DFT results

At the HSE level, Ga-site Sn complexed with a H interstitial defect (Sn_Ga–H_i) in gallium(III) nitride (remark: shallow levels aren't counted) shows a highest stable charge of 2 e and a lowest stable charge of 0 e.
According to HSE, Si on Al's site next to Zn on Al's site in alpha-Al2O3 [R-3c] (remark: shallow levels aren't counted) has a highest stable charge of 2 e.
According to HSE, Hf-site Sr complexed with Hf-site Sr (Sr_Hf–Sr_Hf) in monoclinic hafnium dioxide (remark: the host may rearrange around Sr_Hf–Sr_Hf(+1); a lower state of Sr_Hf–Sr_Hf(+1) may be missing; shallow levels aren't counted) has a highest stable charge of 1 e.
At the HSE level, Al-site Ga complexed with an Al-site vacancy (Ga_Al–V_Al) in aluminium nitride (remark: Ga_Al–v_Al can rearrange into a lower defect; shallow levels aren't counted) shows a highest stable charge of 1 e and a lowest stable charge of -3 e.
According to HSE, C-site F (F_C) in 4H-carborundum (remark: shallow levels aren't counted) has a highest stable charge of 3 e and a lowest stable charge of -1 e.
At the HSE level, Zn on a lattice site complexed with an O interstitial defect (Zn_Si–O_i) in elemental silicon (remark: shallow levels aren't counted) shows a highest stable charge of 0 e and a lowest stable charge of -2 e.
At the HSE level, a F interstitial defect (F_i) in α-quartz silicon dioxide [P3221, trigonal] (remark: F_i(+1) can rearrange into a lower defect; F_i can rearrange into a lower defect; shallow levels aren't counted) shows a highest stable charge of 1 e.